Pt2SiGe (Pmc21) / HSE / longitudinal speed of sound in a polycrystal: 4.482 km/s / transverse speed of sound in a polycrystal: 2.223 km/s / elastic Debye temperature: 297.2 K
MgNScZr2 (P4/mmm, tetragonal), +1.6% biaxial strain in the (001) plane / PET-OMat-S (machine-learned potential) / energy relative to the unstrained cell: 7.259 meV/atom / mean in-plane stress, positive in tension: 3.812 GPa
Ti2N (dititanium nitride) (P63/mmc, hexagonal) / HSE12s+SOC / lowest optical phonon at the zone centre (negative if imaginary): -63.43 cm⁻¹
PtGeSi (Imm2) / PET-OMat-S (machine-learned potential) / lowest optical phonon at the zone centre (negative if imaginary): -58.64 cm⁻¹
MoNb4 (I4/m, tetragonal), -0.5% biaxial strain in the (001) plane / r²SCAN / volume: 17.4 Å³/atom
Br5ClCs2InNa (I4mm, tetragonal) / GGA-PBEsol / mean electronic relative permittivity: 3.353 / long-wavelength refractive index (mean over directions): 1.831
Br5K2Ni (I4mm, tetragonal) / GGA-PBEsol (remark: doubtful: the gap is so narrow that the bands may be inverted) / hole mass (harmonic mean over directions): 2.789 m_e
Bi2Sr2Zn (Cmc21, orthorhombic) / PET-OMat-S (machine-learned potential) / formation energy: -0.67 eV/atom
Zr2PtPdGa2 (P-6m2) / r²SCAN / resistivity times mean free path, ρλ (along c): 4.802 10⁻¹⁶ Ω m²
CaCd2GaAl (C2) / GGA-PBEsol / density of states within about 0.4 eV of the Fermi level: 0.332 states/eV per atom / highest zone-centre vibration of the computed cell: 262.0 cm⁻¹
Ge2Mg2Si (Cm, monoclinic) / GGA-PBEsol / density: 3.539 g/cm³ / mean distance to the nearest neighbour: 2.553 Å / lattice constant a: 20.54 Å / lattice constant b: 3.757 Å / lattice constant c: 5.416 Å / β of the conventional cell: 94.66 °
Cu2S3SeSnZn (P1, triclinic), +1% uniaxial strain along [010] / r²SCAN / energy relative to the unstrained cell: 0.337 meV/atom / uniaxial stress, positive in tension: 0.525 GPa